Calculated properties

compound	symmetry	system	functional	result
PbCdSSe	R3m	(11-20) surface, 8.1 Å film	r²SCAN	average distance from each atom to its closest neighbor 2.677 angstrom; extent of the slab's atomic coordinates along the surface normal 7.507 angstrom; smallest interatomic separation 2.627 angstrom
ZnHgSe2	P6_3mc	(10-10) facet, 3.6 Å film	GGA-PBEsol	average distance from each atom to its closest neighbor 2.425 angstrom; extent of the slab's atomic coordinates along the surface normal 2.678 angstrom; smallest interatomic separation 2.369 angstrom
ZrHfSi2	Pmc2_1	(010) facet, 10.6 Å film	GGA-PBE	average distance from each atom to its closest neighbor 2.573 angstrom; extent of the slab's atomic coordinates along the surface normal 9.509 angstrom; smallest interatomic separation 2.423 angstrom
Zr3Se4S2	-	sheet	GGA-PBEsol	average distance from each atom to its closest neighbor 2.603 angstrom; thickness excluding van der Waals radii 3.203 angstrom; length of lattice vector a 6.416 angstrom; unit cell dimension b 11.11 angstrom; mean nearest-neighbour (NN) distance of selenium for a coordination number of 3 2.680 angstrom; mean nearest-neighbour (NN) distance of sulfur for a coordination number of 3 2.543 angstrom
NiCuAl	P3m1	(11-20) surface, 5.3 Å film	GGA-PBEsol	average distance from each atom to its closest neighbor 2.375 angstrom; extent of the slab's atomic coordinates along the surface normal 4.261 angstrom; smallest interatomic separation 2.309 angstrom
ThCr2Si2-type Ir2YSi2	-	(100) facet, 8.0 Å film	LDA	average distance from each atom to its closest neighbor 2.471 angstrom; extent of the slab's atomic coordinates along the surface normal 6.337 angstrom; smallest interatomic separation 2.320 angstrom
zircon-type ZrSiO4	-	(110) facet, 7.0 Å film	LDA	average distance from each atom to its closest neighbor 1.717 angstrom; extent of the slab's atomic coordinates along the surface normal 6.481 angstrom; smallest interatomic separation 1.629 angstrom
Zr2Ni	I4/mcm	(101) surface, 6.0 Å film	GGA-PBEsol	average distance from each atom to its closest neighbor 2.584 angstrom; extent of the slab's atomic coordinates along the surface normal 4.514 angstrom; smallest interatomic separation 2.537 angstrom
aluminum nitride (AlN)	F-43m	(110) facet, 9.3 Å film	GGA-PBEsol	average distance from each atom to its closest neighbor 1.847 angstrom; extent of the slab's atomic coordinates along the surface normal 7.721 angstrom; smallest interatomic separation 1.787 angstrom
GaIn2PAs2	P3m1	(11-20) facet, 6.3 Å film	GGA-PBE	average distance from each atom to its closest neighbor 2.516 angstrom; extent of the slab's atomic coordinates along the surface normal 4.936 angstrom; smallest interatomic separation 2.341 angstrom
AlScYN3	P3m1	(11-20) facet, 9.6 Å film	GGA-PBE	average distance from each atom to its closest neighbor 2.051 angstrom; extent of the slab's atomic coordinates along the surface normal 8.714 angstrom; smallest interatomic separation 1.878 angstrom
cotunnite-type zirconium oxide	Pnma	(001) facet, 6.5 Å film	GGA-PBEsol	average distance from each atom to its closest neighbor 2.067 angstrom; extent of the slab's atomic coordinates along the surface normal 5.796 angstrom; smallest interatomic separation 2.016 angstrom
W	Im-3m	(111) surface, 7.3 Å film	GGA-PBEsol	average distance from each atom to its closest neighbor 2.584 angstrom; extent of the slab's atomic coordinates along the surface normal 5.878 angstrom; smallest interatomic separation 2.513 angstrom
SmSI-type hafnium nitride chloride	-	two-dimensional (2D) nanosheet, 2 layers	PBE+D3(BJ)	average distance from each atom to its closest neighbor 2.316 angstrom; thickness excluding van der Waals radii 15.42 angstrom; average interlayer spacing 9.200 angstrom
CuBa	P6_3/mmc	(10-10) facet, 7.8 Å film	GGA-PBE	average distance from each atom to its closest neighbor 2.846 angstrom; extent of the slab's atomic coordinates along the surface normal 6.345 angstrom; smallest interatomic separation 2.456 angstrom
MoSeTe	R3m	two-dimensional (2D) nanosheet, 2 layers	PBE+D3(BJ)	average distance from each atom to its closest neighbor 2.596 angstrom; thickness excluding van der Waals radii 10.12 angstrom; average interlayer spacing 6.627 angstrom
N-melilite La2Si3N4O3	-	(100) facet, 3.9 Å film	GGA-PBEsol	average distance from each atom to its closest neighbor 1.799 angstrom; extent of the slab's atomic coordinates along the surface normal 2.210 angstrom; smallest interatomic separation 1.635 angstrom
rock-salt silver(I) bromide	-	(001) facet, 14.6 Å film	GGA-PBE	average distance from each atom to its closest neighbor 2.884 angstrom; extent of the slab's atomic coordinates along the surface normal 11.84 angstrom; smallest interatomic separation 2.832 angstrom
rutile-type PdF2	P42/mnm	(100) surface, 4.8 Å film	GGA-PBEsol	average distance from each atom to its closest neighbor 2.100 angstrom; extent of the slab's atomic coordinates along the surface normal 4.287 angstrom; smallest interatomic separation 2.084 angstrom
Hf4CN2	I-4m2	(100) facet, 11.3 Å film	GGA-PBEsol	average distance from each atom to its closest neighbor 2.204 angstrom; extent of the slab's atomic coordinates along the surface normal 9.317 angstrom; smallest interatomic separation 2.147 angstrom
NbTiSi4	F222	(110) facet, 4.2 Å film	GGA-PBE	average distance from each atom to its closest neighbor 2.506 angstrom; extent of the slab's atomic coordinates along the surface normal 2.287 angstrom; smallest interatomic separation 2.463 angstrom
chalcopyrite AIS	-	(110) facet, 8.4 Å film	GGA-PBE	average distance from each atom to its closest neighbor 2.462 angstrom; extent of the slab's atomic coordinates along the surface normal 7.149 angstrom; smallest interatomic separation 2.387 angstrom
Ni2Co3Ir	P-3m1	(10-10) facet, 6.6 Å film	GGA-PBEsol	average distance from each atom to its closest neighbor 2.401 angstrom; extent of the slab's atomic coordinates along the surface normal 5.484 angstrom; smallest interatomic separation 2.363 angstrom
SrSnP	P4/nmm	(100) surface, 6.5 Å film	GGA-PBEsol	average distance from each atom to its closest neighbor 2.620 angstrom; extent of the slab's atomic coordinates along the surface normal 4.293 angstrom; smallest interatomic separation 2.418 angstrom